LDA on r²SCAN geometries gives slip by 1/3[2-1-10] on (0001) in SiC (P63mc) (4H polytype, in the shuffle set) (remark: not checked against measurements) an unstable stacking fault energy γ_usf with relaxation only normal to the slip plane of 4001 mJ/m².

LDA on r²SCAN geometries predicts that shear displacement of 1/6[11-2] across the (111) slip plane in CdS (F-43m, no. 216) (glide-set slip) (remark: not checked against measurements) has an unstable stacking fault energy γ_usf with relaxation only normal to the slip plane of 702 mJ/m² and a generalised stacking fault energy at complete slip, with relaxation restricted to the normal direction of -1.5 mJ/m².

RPBE on r²SCAN geometries predicts that slip on (01-10) with slip vector [0001] in NbSi2 (P6_222, no. 180) (d = 0.66 Å between the atomic planes on either side of the cut) (remark: not checked against measurements) has an unstable stacking fault energy γ_usf with relaxation only normal to the slip plane of 2839 mJ/m².

HSE06 on r²SCAN geometries predicts that shear displacement of 1/2[1-10] across the (111) slip plane in BN (F-43m, no. 216) (slip between the widely spaced atomic planes (shuffle)) (remark: not checked against measurements) has an unstable stacking fault energy γ_usf with relaxation only normal to the slip plane of 7792 mJ/m².

r2SCAN meta-GGA predicts that slip on (010) with slip vector [100] in IrSi (Pnma, no. 62) (1.63 Å gap between the atomic planes sheared past each other, unit cell with b < a < c) (remark: not checked against measurements) has an unstable stacking fault energy γ_usf with relaxation only normal to the slip plane of 1642 mJ/m², a fractional slip displacement at the energy maximum, relaxed only along the plane normal of 0.38 and an ideal shear strength (atoms relaxed only normal to the slip plane) of 17.75 GPa.

LDA on r²SCAN geometries predicts that shear displacement of 1/2[1-10] across the (111) slip plane in Cu3Pd (Pm-3m, no. 221) (d = 2.12 Å between the atomic planes on either side of the cut) (remark: not checked against measurements) has a γus (normal and lateral relaxation) of 291 mJ/m².

PBEsol on r²SCAN geometries predicts that slip on (100) with slip vector [001] in CuZn (Pm-3m, no. 221) (remark: not checked against measurements) has an unstable stacking fault energy γ_usf with relaxation only normal to the slip plane of 1159 mJ/m².

LDA on r²SCAN geometries gives shear displacement of 1/2[1-10] across the (111) slip plane in InP (F-43m, no. 216) (slip between the widely spaced atomic planes (shuffle)) (remark: not checked against measurements) a γus (normal and lateral relaxation) of 822 mJ/m².

HSE06 on r²SCAN geometries predicts that slip by 1/2[1-10] on (111) in CdTe (F-43m) (in the shuffle set, with 10×10²⁰ free electrons per cm³) (remark: not checked against measurements) has an unstable stacking fault energy γ_usf with relaxation only normal to the slip plane of 375 mJ/m².

LDA on r²SCAN geometries predicts that slip by [10-1] on (101) in SnO2 (P42/mnm) (between atomic planes 1.03 Å apart) (remark: not checked against measurements) has an unstable stacking fault energy γ_usf with relaxation only normal to the slip plane of 3267 mJ/m².

PBEsol on r²SCAN geometries gives slip on (001) with slip vector [010] in Ni2Si (Pnma, no. 62) (0.61 Å gap between the atomic planes sheared past each other, unit cell with b < a < c) (remark: not checked against measurements) an unstable stacking fault energy γ_usf with relaxation only normal to the slip plane of 1814 mJ/m².

r2SCAN meta-GGA gives slip by 1/2[1-10] on (111) in InAs (F-43m) (in the shuffle set, with 10×10²⁰ free electrons per cm³) (remark: not checked against measurements) an unstable stacking fault energy γ_usf with relaxation only normal to the slip plane of 686 mJ/m², a fractional slip displacement at the energy maximum, relaxed only along the plane normal of 0.5 and an ideal shear strength (atoms relaxed only normal to the slip plane) of 5.13 GPa.

r2SCAN meta-GGA gives shear displacement of 1/3[-12-10] across the (10-10) slip plane in Ge (P6_3/mmc, no. 194) (d = 2.31 Å between the atomic planes on either side of the cut) (remark: not checked against measurements) an unstable stacking fault energy γ_usf with relaxation only normal to the slip plane of 1475 mJ/m², a fractional slip displacement at the energy maximum, relaxed only along the plane normal of 0.5 and an ideal shear strength (atoms relaxed only normal to the slip plane) of 12.21 GPa.

LDA on r²SCAN geometries gives slip by 1/6[11-2] on (111) in BAs (F-43m) (in the glide set, with 10×10²⁰ free electrons per cm³) (remark: not checked against measurements) an unstable stacking fault energy γ_usf with relaxation only normal to the slip plane of 2416 mJ/m² and a generalised stacking fault energy at complete slip, with relaxation restricted to the normal direction of 49.1 mJ/m².

r2SCAN meta-GGA predicts that slip by 1/3[1-100] on (0001) in GaN (P63mc) (in the glide set) (remark: not checked against measurements) has an unstable stacking fault energy γ_usf with relaxation only normal to the slip plane of 1913 mJ/m², a fractional slip displacement at the energy maximum, relaxed only along the plane normal of 0.5, an ideal shear strength (atoms relaxed only normal to the slip plane) of 33.35 GPa and a generalised stacking fault energy at complete slip, with relaxation restricted to the normal direction of 52.4 mJ/m².

r2SCAN meta-GGA gives shear displacement of 1/6[11-2] across the (111) slip plane in AlAs (F-43m, no. 216) (glide set, p = 10×10²⁰ cm⁻³) (remark: not checked against measurements) an unstable stacking fault energy γ_usf with relaxation only normal to the slip plane of 1021 mJ/m², a fractional slip displacement at the energy maximum, relaxed only along the plane normal of 0.5, an ideal shear strength (atoms relaxed only normal to the slip plane) of 14.13 GPa and a generalised stacking fault energy at complete slip, with relaxation restricted to the normal direction of 23.4 mJ/m².

RPBE on r²SCAN geometries predicts that shear displacement of 1/2[1-10] across the (111) slip plane in Cu3Au (Pm-3m, no. 221) (glide-plane interlayer distance 2.09 Å, compressed 3% perpendicular to the slip plane, enthalpy at that constant normal stress) (remark: not checked against measurements) has an unstable stacking fault energy γ_usf with relaxation only normal to the slip plane of 610 mJ/m² and a generalised stacking fault energy at complete slip, with relaxation restricted to the normal direction of 138 mJ/m².

PBEsol on r²SCAN geometries gives shear displacement of 1/2[1-10] across the (111) slip plane in C (Fd-3m, no. 227) (on the shuffle plane, electron density ne = 2×10²⁰ /cm³ (free carriers)) (remark: not checked against measurements) a γus (normal and lateral relaxation) of 8614 mJ/m².

PBEsol on r²SCAN geometries predicts that slip by [010] on (001) in NbAs (I41md) (between atomic planes 1.97 Å apart) (remark: not checked against measurements) has an unstable stacking fault energy γ_usf with relaxation only normal to the slip plane of 1831 mJ/m².

r2SCAN meta-GGA predicts that shear displacement of 1/3[-12-10] across the (10-10) slip plane in Si (P6_3/mmc, no. 194) (narrowly spaced planes, interplanar spacing 1.11 Å) (remark: not checked against measurements) has an unstable stacking fault energy γ_usf with relaxation only normal to the slip plane of 2263 mJ/m², a fractional slip displacement at the energy maximum, relaxed only along the plane normal of 0.5 and an ideal shear strength (atoms relaxed only normal to the slip plane) of 34.95 GPa.

PBEsol on r²SCAN geometries predicts that shear displacement of 1/2[1-10] across the (111) slip plane in TiC (Fm-3m, no. 225) (remark: not checked against measurements) has a γus (normal and lateral relaxation) of 2938 mJ/m².

PBEsol on r²SCAN geometries gives shear displacement of 1/2[110] across the (001) slip plane in CoSi2 (Fm-3m, no. 225) (d = 1.33 Å between the atomic planes on either side of the cut) (remark: not checked against measurements) an unstable stacking fault energy γ_usf with relaxation only normal to the slip plane of 3081 mJ/m².

HSE06 on r²SCAN geometries predicts that slip by 1/2[1-10] on (111) in GaAs (F-43m) (in the shuffle set, with 10×10²⁰ free electrons per cm³) (remark: not checked against measurements; the cell has little or no gap) has a γus (normal and lateral relaxation) of 870 mJ/m².

PBEsol on r²SCAN geometries predicts that shear displacement of 1/2[1-11] across the (110) slip plane in NiAl (Pm-3m, no. 221) (3% compressive strain normal to the plane, including the work done against the constant normal stress) (remark: not checked against measurements) has an unstable stacking fault energy γ_usf with relaxation only normal to the slip plane of 1065 mJ/m² and a generalised stacking fault energy at complete slip, with relaxation restricted to the normal direction of 917 mJ/m².